Relaxed structures from a DFT study of B on Si's site at the threading edge (a-type) dislocation in SiC (P63mc)

They can include metastable forms and reference structures, such as a clean host or a free molecule. Learned potentials proposed many of the starting structures, and made any amorphous part.

The defect in the perfect supercell (BC240Si239, net moment 1 μB), relaxed in r2SCAN:
480
Lattice="15.3883 -15.992 0 15.3883 15.992 0 0 0 10.0766" pbc="T T T"
Si 13.865 -13.334 0.007
Si 16.909 -13.334 0.007
Si 12.315 -10.665 0
Si 15.387 -10.656 0.003
Si 18.458 -10.665 0
Si 13.848 -7.993 0
Si 16.926 -7.993 0
Si 3.026 0.003 0.006
Si 27.747 0.003 0.006
Si 4.607 2.663 -0.001
Si 26.167 2.663 -0.001
Si 13.836 13.334 0.002
Si 16.938 13.334 0.002
B 15.387 -15.677 0.117
C 15.387 -15.967 1.753
C 13.848 -13.32 1.891
C 16.925 -13.32 1.891
C 12.311 -10.66 1.889
C 15.387 -10.658 1.891
C 18.463 -10.66 1.889
C 7.693 -7.994 1.886
C 10.771 -7.994 1.887
C 13.848 -7.993 1.889
C 16.925 -7.993 1.889
C 20.003 -7.994 1.888
C 23.081 -7.994 1.886
C 6.153 -5.327 1.885
C 9.231 -5.328 1.887
C 12.309 -5.328 1.887
C 15.387 -5.328 1.888
C 18.465 -5.328 1.887
C 21.543 -5.328 1.887
C 24.62 -5.327 1.885
C 4.614 -2.66 1.885
C 7.691 -2.662 1.886
C 10.769 -2.663 1.887
C 13.848 -2.663 1.887
C 16.926 -2.663 1.887
C 20.005 -2.663 1.887
C 23.083 -2.662 1.886
C 26.16 -2.661 1.885
C 3.076 0.006 1.887
C 6.148 0.003 1.887
C 9.228 0.003 1.887
C 12.307 0.003 1.886
C 15.387 0.003 1.886
C 18.466 0.003 1.886
C 21.546 0.003 1.887
C 24.626 0.003 1.887
C 27.698 0.006 1.887
C 4.612 2.668 1.888
C 7.69 2.668 1.887
C 10.769 2.668 1.886
C 13.847 2.668 1.886
C 16.926 2.668 1.886
C 20.005 2.668 1.886
C 23.084 2.668 1.887
C 26.161 2.668 1.888
C 6.152 5.333 1.887
C 9.23 5.333 1.886
C 12.309 5.333 1.885
C 15.387 5.333 1.885
C 18.465 5.333 1.885
C 21.543 5.333 1.886
C 24.621 5.333 1.887
C 10.77 7.999 1.885
C 13.848 7.999 1.883
C 16.926 7.999 1.883
C 20.003 7.999 1.885
C 12.31 10.666 1.883
C 15.387 10.665 1.88
C 18.464 10.666 1.883
C 13.849 13.334 1.881
C 16.925 13.334 1.881
Si 15.387 -14.212 2.504
Si 13.848 -11.546 2.524
Si 16.925 -11.546 2.524
Si 9.232 -8.882 2.518
Si 12.309 -8.882 2.519
Si 15.387 -8.881 2.521
Si 18.464 -8.882 2.519
Si 21.542 -8.882 2.518
Si 7.692 -6.216 2.517
Si 10.77 -6.217 2.518
Si 13.848 -6.216 2.519
Si 16.926 -6.216 2.519
Si 20.004 -6.217 2.518
Si 23.081 -6.216 2.517
Si 6.152 -3.55 2.517
Si 9.23 -3.551 2.517
Si 12.308 -3.551 2.518
Si 15.387 -3.551 2.518
Si 18.465 -3.551 2.518
Si 21.544 -3.551 2.517
Si 24.622 -3.55 2.517
Si 1.521 -0.866 2.475
Si 4.608 -0.884 2.519
Si 7.688 -0.885 2.517
Si 10.768 -0.885 2.517
Si 13.847 -0.886 2.517
Si 16.926 -0.886 2.517
Si 20.006 -0.885 2.517
Si 23.086 -0.885 2.517
Si 26.165 -0.884 2.519
Si 29.253 -0.866 2.475
Si 3.074 1.78 2.52
Si 6.151 1.779 2.519
Si 9.229 1.779 2.518
Si 12.308 1.78 2.517
Si 15.387 1.78 2.517
Si 18.466 1.78 2.517
Si 21.544 1.779 2.518
Si 24.623 1.779 2.518
Si 27.699 1.78 2.52
Si 4.614 4.444 2.519
Si 7.691 4.444 2.518
Si 10.769 4.445 2.517
Si 13.848 4.445 2.516
Si 16.926 4.445 2.516
Si 20.004 4.445 2.517
Si 23.082 4.444 2.518
Si 26.16 4.444 2.519
Si 9.231 7.11 2.517
Si 12.309 7.11 2.515
Si 15.387 7.11 2.515
Si 18.465 7.11 2.515
Si 21.543 7.11 2.517
Si 10.771 9.776 2.516
Si 13.848 9.776 2.513
Si 16.925 9.776 2.513
Si 20.003 9.776 2.516
Si 12.31 12.444 2.514
Si 15.387 12.443 2.507
Si 18.464 12.444 2.514
C 15.387 -14.219 4.404
C 13.849 -11.55 4.419
C 16.924 -11.55 4.419
C 9.232 -8.882 4.413
C 12.31 -8.884 4.414
C 15.387 -8.883 4.415
C 18.464 -8.884 4.414
C 21.542 -8.882 4.413
C 7.692 -6.216 4.412
C 10.77 -6.217 4.413
C 13.848 -6.217 4.414
C 16.926 -6.217 4.414
C 20.003 -6.217 4.413
C 23.082 -6.217 4.412
C 6.152 -3.55 4.411
C 9.23 -3.551 4.412
C 12.308 -3.551 4.413
C 15.387 -3.551 4.413
C 18.465 -3.551 4.413
C 21.544 -3.551 4.412
C 24.622 -3.55 4.412
C 1.527 -0.881 4.384
C 4.607 -0.884 4.416
C 7.688 -0.885 4.413
C 10.768 -0.885 4.412
C 13.847 -0.886 4.412
C 16.927 -0.886 4.412
C 20.006 -0.885 4.412
C 23.086 -0.885 4.413
C 26.167 -0.884 4.416
C 29.247 -0.881 4.384
C 3.074 1.78 4.415
C 6.151 1.779 4.413
C 9.229 1.78 4.412
C 12.308 1.78 4.412
C 15.387 1.78 4.412
C 18.465 1.78 4.412
C 21.544 1.78 4.412
C 24.622 1.78 4.413
C 27.7 1.78 4.415
C 4.614 4.444 4.414
C 7.691 4.444 4.413
C 10.769 4.445 4.412
C 13.848 4.445 4.411
C 16.926 4.445 4.411
C 20.004 4.445 4.412
C 23.082 4.444 4.412
C 26.16 4.444 4.414
C 9.231 7.11 4.412
C 12.309 7.11 4.41
C 15.387 7.11 4.41
C 18.465 7.11 4.41
C 21.543 7.11 4.412
C 10.771 9.775 4.41
C 13.848 9.775 4.408
C 16.926 9.775 4.408
C 20.003 9.775 4.41
C 12.309 12.441 4.406
C 15.387 12.44 4.401
C 18.465 12.441 4.406
Si 13.851 -13.331 5.041
Si 16.923 -13.331 5.041
Si 12.31 -10.661 5.039
Si 15.387 -10.66 5.041
Si 18.463 -10.661 5.039
Si 7.693 -7.994 5.036
Si 10.771 -7.995 5.037
Si 13.848 -7.994 5.038
Si 16.926 -7.994 5.038
Si 20.003 -7.995 5.037
Si 23.081 -7.994 5.036
Si 6.153 -5.328 5.035
Si 9.231 -5.328 5.036
Si 12.309 -5.328 5.037
Si 15.387 -5.328 5.037
Si 18.465 -5.328 5.037
Si 21.543 -5.328 5.036
Si 24.621 -5.328 5.035
Si 4.612 -2.662 5.035
Si 7.69 -2.662 5.036
Si 10.769 -2.663 5.036
Si 13.847 -2.663 5.036
Si 16.926 -2.663 5.036
Si 20.005 -2.663 5.036
Si 23.083 -2.662 5.036
Si 26.162 -2.662 5.035
Si -0.002 -0.001 5.026
Si 3.062 0.004 5.036
Si 6.147 0.003 5.038
Si 9.228 0.003 5.036
Si 12.307 0.003 5.036
Si 15.387 0.003 5.036
Si 18.466 0.003 5.036
Si 21.546 0.003 5.036
Si 24.626 0.003 5.038
Si 27.712 0.004 5.036
Si 4.613 2.667 5.038
Si 7.69 2.667 5.037
Si 10.769 2.668 5.036
Si 13.847 2.668 5.035
Si 16.926 2.668 5.035
Si 20.005 2.668 5.036
Si 23.083 2.667 5.036
Si 26.161 2.667 5.038
Si 6.153 5.333 5.037
Si 9.23 5.333 5.036
Si 12.309 5.333 5.035
Si 15.387 5.333 5.034
Si 18.465 5.333 5.035
Si 21.543 5.333 5.036
Si 24.621 5.333 5.037
Si 10.77 7.999 5.034
Si 13.848 7.999 5.033
Si 16.926 7.999 5.033
Si 20.003 7.999 5.034
Si 12.31 10.665 5.032
Si 15.387 10.665 5.029
Si 18.464 10.665 5.032
Si 13.849 13.334 5.017
Si 16.924 13.334 5.017
C 13.855 -13.335 6.935
C 16.918 -13.335 6.935
C 12.312 -10.663 6.928
C 15.387 -10.659 6.929
C 18.462 -10.663 6.928
C 7.693 -7.994 6.925
C 10.771 -7.995 6.926
C 13.848 -7.994 6.927
C 16.925 -7.994 6.927
C 20.002 -7.996 6.926
C 23.08 -7.994 6.925
C 6.153 -5.328 6.924
C 9.231 -5.329 6.925
C 12.309 -5.328 6.926
C 15.387 -5.328 6.926
C 18.465 -5.328 6.926
C 21.542 -5.329 6.925
C 24.62 -5.328 6.924
C 4.612 -2.663 6.924
C 7.69 -2.663 6.925
C 10.769 -2.663 6.925
C 13.847 -2.663 6.925
C 16.926 -2.663 6.925
C 20.005 -2.663 6.925
C 23.083 -2.663 6.925
C 26.162 -2.662 6.924
C 3.057 0.005 6.936
C 6.145 0.003 6.927
C 9.227 0.003 6.925
C 12.307 0.003 6.925
C 15.387 0.003 6.925
C 18.466 0.003 6.925
C 21.547 0.003 6.925
C 24.628 0.003 6.927
C 27.716 0.005 6.936
C 4.61 2.666 6.926
C 7.689 2.667 6.925
C 10.768 2.668 6.925
C 13.847 2.668 6.924
C 16.926 2.668 6.924
C 20.005 2.668 6.925
C 23.084 2.667 6.925
C 26.163 2.666 6.926
C 6.152 5.332 6.926
C 9.23 5.332 6.925
C 12.308 5.333 6.923
C 15.387 5.333 6.923
C 18.465 5.333 6.923
C 21.544 5.332 6.925
C 24.622 5.332 6.926
C 10.77 7.998 6.923
C 13.848 7.998 6.922
C 16.926 7.998 6.922
C 20.004 7.998 6.923
C 12.309 10.663 6.92
C 15.387 10.664 6.918
C 18.465 10.663 6.92
C 13.844 13.328 6.905
C 16.93 13.328 6.905
C 15.387 15.984 6.912
Si 13.848 11.554 7.545
Si 16.926 11.554 7.545
Si 15.387 14.213 7.534
Si 12.316 -12.443 7.557
Si 15.387 -12.436 7.561
Si 18.458 -12.443 7.557
Si 10.773 -9.774 7.557
Si 13.848 -9.771 7.559
Si 16.925 -9.771 7.559
Si 20.001 -9.774 7.557
Si 9.232 -7.106 7.556
Si 12.309 -7.105 7.557
Si 15.387 -7.105 7.557
Si 18.464 -7.105 7.557
Si 21.541 -7.106 7.556
Si 4.614 -4.439 7.554
Si 7.692 -4.44 7.555
Si 10.77 -4.44 7.556
Si 13.848 -4.44 7.556
Si 16.926 -4.44 7.556
Si 20.004 -4.44 7.556
Si 23.082 -4.44 7.555
Si 26.16 -4.439 7.554
Si 3.071 -1.774 7.553
Si 6.15 -1.774 7.555
Si 9.229 -1.774 7.556
Si 12.308 -1.774 7.556
Si 15.387 -1.774 7.556
Si 18.466 -1.774 7.556
Si 21.545 -1.774 7.556
Si 24.623 -1.774 7.555
Si 27.702 -1.774 7.553
Si 1.503 0.876 7.592
Si 4.601 0.889 7.558
Si 7.686 0.89 7.557
Si 10.767 0.891 7.556
Si 13.847 0.891 7.555
Si 16.927 0.891 7.555
Si 20.007 0.891 7.556
Si 23.088 0.891 7.556
Si 26.172 0.889 7.558
Si 29.271 0.877 7.592
Si 6.149 3.554 7.557
Si 9.229 3.555 7.556
Si 12.308 3.556 7.555
Si 15.387 3.556 7.555
Si 18.466 3.556 7.555
Si 21.545 3.555 7.556
Si 24.624 3.554 7.557
Si 7.691 6.22 7.556
Si 10.769 6.221 7.554
Si 13.848 6.221 7.554
Si 16.926 6.221 7.554
Si 20.004 6.221 7.554
Si 23.083 6.22 7.556
Si 9.231 8.887 7.555
Si 12.309 8.887 7.552
Si 15.387 8.888 7.551
Si 18.465 8.887 7.552
Si 21.542 8.887 7.555
C 4.616 -4.438 9.449
C 26.158 -4.438 9.449
C 3.074 -1.773 9.448
C 6.151 -1.774 9.45
C 24.623 -1.774 9.45
C 27.699 -1.773 9.448
C 12.307 3.556 9.45
C 15.387 3.556 9.45
C 18.466 3.556 9.45
C 10.769 6.221 9.449
C 13.847 6.221 9.448
C 16.926 6.221 9.448
C 20.005 6.221 9.449
C 9.231 8.887 9.45
C 12.309 8.887 9.447
C 15.387 8.887 9.446
C 18.465 8.887 9.447
C 21.543 8.887 9.45
C 13.846 11.549 9.442
C 16.928 11.549 9.442
C 15.387 14.093 9.397
C 12.321 -12.45 9.452
C 15.387 -12.43 9.456
C 18.453 -12.45 9.452
C 10.775 -9.776 9.452
C 13.849 -9.77 9.453
C 16.925 -9.77 9.453
C 19.998 -9.776 9.452
C 9.233 -7.107 9.451
C 12.309 -7.105 9.452
C 15.387 -7.105 9.452
C 18.464 -7.105 9.452
C 21.541 -7.107 9.451
C 7.693 -4.44 9.45
C 10.77 -4.44 9.451
C 13.848 -4.44 9.451
C 16.926 -4.44 9.451
C 20.004 -4.44 9.451
C 23.081 -4.44 9.45
C 9.229 -1.774 9.45
C 12.308 -1.774 9.451
C 15.387 -1.774 9.451
C 18.466 -1.774 9.451
C 21.544 -1.774 9.45
C 1.414 0.839 9.506
C 29.359 0.839 9.506
C 4.582 0.888 9.452
C 7.68 0.89 9.451
C 10.765 0.89 9.451
C 13.847 0.891 9.45
C 16.927 0.891 9.45
C 20.008 0.89 9.45
C 23.093 0.89 9.451
C 26.191 0.888 9.452
C 6.147 3.553 9.452
C 9.228 3.555 9.45
C 21.546 3.555 9.45
C 24.627 3.553 9.451
C 7.69 6.22 9.451
C 23.084 6.22 9.451
Si 7.694 -7.995 10.074
Si 10.772 -7.996 10.075
Si 20.001 -7.996 10.075
Si 23.08 -7.995 10.074
Si 6.154 -5.328 10.073
Si 9.232 -5.329 10.074
Si 12.309 -5.328 10.075
Si 15.387 -5.328 10.075
Si 18.465 -5.328 10.075
Si 21.542 -5.329 10.074
Si 24.619 -5.328 10.073
Si 4.613 -2.66 10.073
Si 7.69 -2.662 10.074
Si 10.769 -2.662 10.074
Si 13.847 -2.662 10.075
Si 16.926 -2.662 10.075
Si 20.005 -2.662 10.074
Si 23.083 -2.662 10.074
Si 26.16 -2.66 10.073
Si 6.135 0.002 10.074
Si 9.224 0.003 10.074
Si 12.306 0.003 10.074
Si 15.387 0.003 10.074
Si 18.467 0.003 10.074
Si 21.55 0.003 10.074
Si 24.639 0.002 10.074
Si 7.687 2.667 10.075
Si 10.768 2.667 10.074
Si 13.847 2.668 10.073
Si 16.927 2.668 10.073
Si 20.006 2.667 10.074
Si 23.086 2.667 10.075
Si 6.151 5.33 10.075
Si 9.229 5.332 10.074
Si 12.308 5.333 10.073
Si 15.387 5.333 10.073
Si 18.465 5.333 10.073
Si 21.544 5.332 10.074
Si 24.623 5.33 10.075
Si 10.769 7.998 10.073
Si 13.848 7.999 10.071
Si 16.926 7.999 10.071
Si 20.005 7.998 10.073
Si 12.305 10.664 10.072
Si 15.387 10.666 10.068
Si 18.469 10.664 10.072

The defect in the perfect supercell (BC240Si239, charge +1), relaxed in r2SCAN:
480
Lattice="15.3883 -15.992 0 15.3883 15.992 0 0 0 10.0766" pbc="T T T"
B 15.391 -15.952 0.03
Si 13.871 -13.368 0
Si 16.907 -13.368 0
Si 12.318 -10.676 -0.001
Si 15.389 -10.671 0
Si 7.695 -7.994 -0.001
Si 20.002 -8.001 -0.001
Si 6.156 -5.325 -0.001
Si 21.542 -5.331 -0.001
Si 24.622 -5.326 0
Si 4.614 -2.656 0
Si 20.004 -2.664 -0.001
Si 23.082 -2.662 -0.001
Si 26.163 -2.656 0.001
Si 3.033 0.008 0
Si 21.546 0.002 -0.001
Si 24.633 0.002 -0.001
Si 27.745 0.008 0
Si 16.927 2.67 -0.001
Si 20.005 2.669 -0.001
Si 23.084 2.667 -0.001
Si 12.312 5.337 -0.001
Si 15.389 5.338 -0.001
Si 18.466 5.337 -0.001
Si 21.543 5.334 -0.001
Si 24.623 5.329 -0.001
Si 7.694 7.997 -0.001
Si 10.774 8.005 -0.001
Si 13.851 8.008 0
Si 16.927 8.008 0
Si 20.003 8.005 -0.001
Si 12.316 10.682 0
Si 15.389 10.683 0
Si 18.461 10.683 0
Si 13.873 13.38 0
Si 16.905 13.38 0
C 0 0 1.762
C 13.85 -13.335 1.884
C 16.927 -13.335 1.884
C 12.312 -10.67 1.887
C 15.389 -10.67 1.887
C 18.465 -10.669 1.887
C 7.694 -7.995 1.887
C 10.773 -8 1.887
C 13.85 -8.002 1.887
C 16.927 -8.002 1.887
C 20.005 -8 1.887
C 6.155 -5.328 1.887
C 9.233 -5.332 1.887
C 12.311 -5.334 1.887
C 15.388 -5.335 1.887
C 18.466 -5.334 1.887
C 21.544 -5.332 1.887
C 24.622 -5.328 1.887
C 4.616 -2.661 1.887
C 7.694 -2.664 1.887
C 10.773 -2.666 1.887
C 13.85 -2.667 1.887
C 16.927 -2.667 1.887
C 20.004 -2.666 1.887
C 23.082 -2.664 1.888
C 26.161 -2.662 1.888
C 3.078 0.001 1.885
C 6.154 0.001 1.887
C 9.233 0.001 1.887
C 12.311 0 1.887
C 15.389 0 1.887
C 18.466 0 1.887
C 21.544 0.001 1.888
C 24.623 0.001 1.888
C 27.699 0.001 1.886
C 4.618 2.664 1.887
C 7.696 2.666 1.887
C 10.773 2.667 1.887
C 13.85 2.667 1.887
C 16.927 2.667 1.887
C 20.004 2.667 1.887
C 23.081 2.666 1.888
C 26.16 2.663 1.887
C 6.157 5.33 1.887
C 9.235 5.333 1.887
C 12.312 5.335 1.887
C 15.389 5.335 1.887
C 18.465 5.335 1.887
C 21.542 5.333 1.887
C 24.621 5.33 1.887
C 7.695 7.997 1.887
C 10.774 8.001 1.887
C 13.85 8.002 1.887
C 16.927 8.002 1.887
C 20.003 8.001 1.887
C 12.313 10.67 1.887
C 15.388 10.669 1.887
C 18.464 10.67 1.887
C 13.851 13.334 1.885
C 16.925 13.334 1.884
Si 15.389 -14.241 2.49
Si 13.851 -11.558 2.52
Si 16.927 -11.559 2.52
Si 9.232 -8.885 2.519
Si 12.311 -8.889 2.519
Si 15.389 -8.889 2.52
Si 18.466 -8.889 2.519
Si 21.545 -8.885 2.519
Si 7.693 -6.217 2.519
Si 10.772 -6.221 2.519
Si 13.85 -6.222 2.519
Si 16.927 -6.222 2.519
Si 20.005 -6.221 2.519
Si 23.083 -6.217 2.519
Si 9.233 -3.553 2.518
Si 12.311 -3.554 2.518
Si 15.389 -3.555 2.519
Si 18.466 -3.555 2.519
Si 21.543 -3.553 2.519
Si 6.155 -3.549 2.519
Si 24.622 -3.549 2.52
Si 1.516 -0.866 2.485
Si 4.612 -0.883 2.518
Si 7.694 -0.886 2.518
Si 10.772 -0.888 2.518
Si 13.85 -0.888 2.518
Si 16.927 -0.888 2.519
Si 20.005 -0.887 2.519
Si 23.083 -0.886 2.519
Si 26.164 -0.883 2.519
Si 29.261 -0.866 2.485
Si 3.078 1.775 2.518
Si 6.157 1.778 2.518
Si 9.235 1.778 2.518
Si 12.312 1.779 2.518
Si 15.389 1.779 2.518
Si 18.465 1.779 2.519
Si 21.543 1.778 2.519
Si 24.62 1.778 2.519
Si 27.699 1.775 2.518
Si 4.619 4.44 2.519
Si 7.697 4.443 2.518
Si 10.774 4.445 2.518
Si 13.85 4.445 2.518
Si 16.927 4.445 2.519
Si 20.003 4.445 2.519
Si 23.081 4.444 2.519
Si 26.159 4.44 2.519
Si 9.235 7.111 2.519
Si 12.312 7.113 2.519
Si 15.389 7.113 2.519
Si 18.465 7.113 2.519
Si 21.542 7.111 2.519
Si 10.774 9.78 2.519
Si 13.851 9.781 2.518
Si 16.926 9.781 2.518
Si 20.003 9.78 2.518
Si 12.315 12.451 2.519
Si 15.388 12.451 2.516
Si 18.462 12.451 2.518
C 15.389 -14.223 4.394
C 13.85 -11.558 4.414
C 16.928 -11.558 4.414
C 9.232 -8.886 4.413
C 12.311 -8.89 4.413
C 15.389 -8.891 4.413
C 18.467 -8.89 4.413
C 21.546 -8.885 4.413
C 7.693 -6.218 4.413
C 10.772 -6.222 4.413
C 13.85 -6.224 4.413
C 16.927 -6.224 4.413
C 20.005 -6.222 4.413
C 23.084 -6.218 4.413
C 6.154 -3.551 4.412
C 9.233 -3.555 4.412
C 12.311 -3.557 4.413
C 15.389 -3.557 4.413
C 18.466 -3.557 4.413
C 21.544 -3.554 4.413
C 24.622 -3.551 4.413
C 1.533 -0.881 4.393
C 4.614 -0.885 4.413
C 7.694 -0.888 4.412
C 10.772 -0.889 4.413
C 13.85 -0.89 4.413
C 16.927 -0.89 4.413
C 20.005 -0.889 4.413
C 23.083 -0.887 4.413
C 26.163 -0.885 4.414
C 29.244 -0.881 4.393
C 3.08 1.777 4.411
C 6.157 1.777 4.412
C 9.235 1.777 4.412
C 12.312 1.777 4.413
C 15.389 1.777 4.413
C 18.465 1.777 4.413
C 21.542 1.777 4.413
C 24.62 1.777 4.413
C 27.698 1.777 4.412
C 4.619 4.44 4.412
C 7.697 4.443 4.413
C 10.774 4.444 4.413
C 13.85 4.444 4.413
C 16.927 4.444 4.413
C 20.003 4.444 4.413
C 23.081 4.443 4.413
C 26.159 4.44 4.413
C 9.235 7.11 4.413
C 12.312 7.111 4.413
C 15.388 7.111 4.413
C 18.465 7.111 4.413
C 21.542 7.11 4.413
C 10.774 9.778 4.413
C 13.85 9.778 4.412
C 16.926 9.778 4.412
C 20.003 9.777 4.412
C 12.314 12.445 4.413
C 15.388 12.443 4.41
C 18.463 12.445 4.413
Si 13.853 -13.341 5.038
Si 16.924 -13.342 5.038
Si 12.311 -10.67 5.039
Si 15.389 -10.672 5.039
Si 18.467 -10.67 5.038
Si 7.692 -7.996 5.037
Si 10.771 -8 5.038
Si 13.849 -8.003 5.038
Si 16.928 -8.003 5.038
Si 20.006 -8.001 5.038
Si 6.153 -5.329 5.037
Si 9.232 -5.332 5.037
Si 12.31 -5.334 5.037
Si 15.389 -5.335 5.038
Si 18.467 -5.334 5.038
Si 21.545 -5.332 5.037
Si 24.623 -5.329 5.037
Si 4.613 -2.662 5.037
Si 7.693 -2.665 5.037
Si 10.772 -2.667 5.037
Si 13.85 -2.668 5.037
Si 16.927 -2.668 5.037
Si 20.005 -2.667 5.037
Si 23.083 -2.665 5.038
Si 26.163 -2.662 5.038
Si 0 -0.003 5.031
Si 3.068 -0.001 5.036
Si 6.153 0 5.038
Si 9.233 0 5.037
Si 12.311 -0.001 5.037
Si 15.389 -0.001 5.037
Si 18.466 -0.001 5.037
Si 21.544 0 5.038
Si 24.624 0 5.039
Si 27.709 -0.001 5.037
Si 4.617 2.662 5.037
Si 7.696 2.665 5.037
Si 10.774 2.666 5.037
Si 13.85 2.666 5.037
Si 16.927 2.666 5.037
Si 20.004 2.666 5.037
Si 23.081 2.665 5.038
Si 26.16 2.662 5.038
Si 6.158 5.328 5.037
Si 9.236 5.332 5.037
Si 12.312 5.333 5.037
Si 15.388 5.333 5.037
Si 18.465 5.333 5.037
Si 21.541 5.332 5.037
Si 24.619 5.328 5.038
Si 7.697 7.996 5.037
Si 10.775 7.999 5.037
Si 13.851 8 5.036
Si 16.926 8 5.036
Si 20.002 7.999 5.037
Si 12.314 10.668 5.037
Si 15.388 10.668 5.035
Si 18.463 10.668 5.037
Si 13.855 13.338 5.034
Si 16.922 13.338 5.034
C 13.854 -13.34 6.929
C 16.924 -13.339 6.929
C 12.312 -10.669 6.926
C 15.389 -10.668 6.926
C 18.465 -10.669 6.926
C 7.694 -7.995 6.926
C 10.773 -8 6.926
C 13.85 -8.002 6.926
C 16.927 -8.002 6.926
C 20.005 -8 6.926
C 6.155 -5.328 6.925
C 9.234 -5.332 6.925
C 12.311 -5.334 6.926
C 15.389 -5.334 6.926
C 18.466 -5.334 6.926
C 21.543 -5.332 6.926
C 24.622 -5.328 6.926
C 4.616 -2.662 6.925
C 7.695 -2.664 6.925
C 10.773 -2.666 6.925
C 13.85 -2.667 6.925
C 16.927 -2.667 6.926
C 20.004 -2.666 6.926
C 23.082 -2.664 6.926
C 26.16 -2.662 6.926
C 0 0.001 6.907
C 3.068 0.003 6.928
C 6.153 0.001 6.926
C 9.233 0.001 6.925
C 12.311 0 6.925
C 15.389 0 6.926
C 18.466 0 6.926
C 21.544 0.001 6.926
C 24.624 0.001 6.927
C 27.709 0.002 6.929
C 4.617 2.663 6.924
C 7.695 2.666 6.925
C 10.773 2.667 6.925
C 13.85 2.667 6.925
C 16.927 2.667 6.926
C 20.004 2.667 6.926
C 23.082 2.666 6.926
C 26.161 2.663 6.925
C 6.156 5.329 6.925
C 9.235 5.333 6.925
C 12.312 5.334 6.925
C 15.389 5.335 6.925
C 18.465 5.334 6.925
C 21.542 5.333 6.926
C 24.621 5.329 6.926
C 7.695 7.997 6.926
C 10.774 8.001 6.926
C 13.85 8.002 6.925
C 16.926 8.002 6.925
C 20.003 8.001 6.926
C 12.313 10.669 6.926
C 15.388 10.669 6.923
C 18.464 10.669 6.925
C 13.854 13.34 6.926
C 16.922 13.34 6.925
Si 12.315 -12.452 7.559
Si 15.389 -12.451 7.561
Si 18.462 -12.452 7.558
Si 10.773 -9.78 7.558
Si 13.85 -9.781 7.558
Si 16.927 -9.781 7.558
Si 20.005 -9.78 7.558
Si 9.233 -7.11 7.557
Si 12.311 -7.112 7.557
Si 15.389 -7.113 7.557
Si 18.466 -7.112 7.557
Si 21.544 -7.11 7.557
Si 4.615 -4.438 7.557
Si 7.694 -4.442 7.557
Si 10.772 -4.444 7.557
Si 13.85 -4.445 7.557
Si 16.927 -4.445 7.557
Si 20.005 -4.444 7.557
Si 23.082 -4.442 7.557
Si 26.161 -4.439 7.557
Si 3.075 -1.775 7.56
Si 6.154 -1.776 7.557
Si 9.233 -1.777 7.557
Si 12.311 -1.777 7.557
Si 15.388 -1.777 7.557
Si 18.466 -1.777 7.557
Si 21.543 -1.777 7.557
Si 24.622 -1.776 7.558
Si 27.701 -1.775 7.56
Si 1.514 0.867 7.595
Si 4.609 0.884 7.558
Si 7.692 0.888 7.557
Si 10.772 0.889 7.557
Si 13.85 0.889 7.557
Si 16.927 0.889 7.557
Si 20.005 0.889 7.557
Si 23.084 0.888 7.558
Si 26.168 0.884 7.559
Si 29.262 0.867 7.595
Si 6.155 3.55 7.557
Si 9.234 3.554 7.557
Si 12.312 3.556 7.556
Si 15.389 3.556 7.557
Si 18.465 3.556 7.557
Si 21.543 3.554 7.557
Si 24.622 3.55 7.557
Si 7.695 6.218 7.557
Si 10.774 6.222 7.557
Si 13.85 6.224 7.556
Si 16.926 6.224 7.556
Si 20.003 6.222 7.557
Si 23.082 6.218 7.557
Si 9.234 8.886 7.557
Si 12.313 8.891 7.557
Si 15.388 8.892 7.556
Si 18.463 8.891 7.557
Si 21.542 8.886 7.557
Si 13.853 11.562 7.556
Si 16.923 11.563 7.556
Si 15.388 14.241 7.59
C 3.079 -1.773 9.45
C 4.597 0.886 9.45
C 13.857 11.576 9.449
C 16.92 11.577 9.449
C 12.324 -12.46 9.451
C 18.453 -12.46 9.45
C 15.389 -12.447 9.451
C 10.777 -9.782 9.452
C 13.851 -9.78 9.451
C 16.926 -9.78 9.451
C 20 -9.782 9.451
C 9.236 -7.11 9.451
C 12.312 -7.112 9.451
C 15.389 -7.112 9.451
C 18.465 -7.111 9.451
C 21.542 -7.11 9.451
C 4.617 -4.436 9.45
C 7.696 -4.441 9.451
C 10.773 -4.443 9.451
C 13.85 -4.444 9.451
C 16.927 -4.444 9.451
C 20.004 -4.443 9.451
C 23.081 -4.441 9.451
C 26.16 -4.436 9.451
C 6.156 -1.775 9.451
C 9.234 -1.776 9.451
C 12.311 -1.776 9.451
C 15.389 -1.776 9.451
C 18.466 -1.776 9.451
C 21.543 -1.776 9.451
C 24.622 -1.775 9.452
C 27.698 -1.773 9.451
C 1.434 0.822 9.49
C 29.343 0.822 9.49
C 7.689 0.889 9.451
C 10.771 0.891 9.451
C 13.85 0.891 9.451
C 16.928 0.891 9.451
C 20.006 0.891 9.451
C 23.089 0.889 9.452
C 26.18 0.885 9.451
C 6.153 3.551 9.451
C 9.233 3.556 9.451
C 12.311 3.558 9.451
C 15.389 3.559 9.451
C 18.466 3.558 9.451
C 21.544 3.556 9.451
C 24.625 3.551 9.451
C 7.694 6.22 9.451
C 10.774 6.226 9.451
C 13.85 6.227 9.451
C 16.927 6.227 9.451
C 20.004 6.226 9.451
C 23.084 6.219 9.451
C 9.233 8.888 9.451
C 12.314 8.898 9.451
C 15.389 8.898 9.45
C 18.463 8.898 9.451
C 21.544 8.888 9.451
C 15.388 14.324 9.479
Si 18.459 -10.675 10.075
Si 10.775 -8.001 10.075
Si 13.85 -8 10.075
Si 16.927 -8 10.075
Si 9.235 -5.33 10.075
Si 12.312 -5.332 10.075
Si 15.389 -5.332 10.075
Si 18.465 -5.332 10.075
Si 7.695 -2.662 10.075
Si 10.773 -2.664 10.075
Si 13.85 -2.665 10.075
Si 16.927 -2.665 10.075
Si 6.144 0.003 10.075
Si 9.231 0.002 10.075
Si 12.311 0.002 10.075
Si 15.389 0.002 10.075
Si 18.466 0.002 10.075
Si 4.611 2.661 10.075
Si 7.693 2.667 10.075
Si 10.773 2.669 10.075
Si 13.85 2.67 10.075
Si 26.167 2.661 10.075
Si 6.154 5.328 10.075
Si 9.234 5.334 10.075
